- half-Heusler HfPdSn in F-43m, hafnium vacancy migration, path: the easiest: r2SCAN on a learned potential's paths migration energy for hops restricted to the diffusing species' own sites 2.61 eV
- La3YO6 in R-3, lanthanum vacancy migration, ion charge: 3, path: the easiest: HSE06 on a learned potential's paths migration energy for hops restricted to the diffusing species' own sites 2.11 eV
- CuHg2GaSe4 in I-4, copper vacancy migration, path: the easiest: r2SCAN+rVV10 on a learned potential's paths migration energy for hops restricted to the diffusing species' own sites 1.12 eV
- MgCd3Te4 in P-43m, Mg migration by the vacancy mechanism, charge: 2, path: the easiest: r2SCAN+rVV10 on a learned potential's paths migration energy for hops restricted to the diffusing species' own sites 1.30 eV
- LT-TiPtGe, germanium vacancy migration, path: the easiest: HSE06 on a learned potential's paths migration energy for hops restricted to the diffusing species' own sites 3.48 eV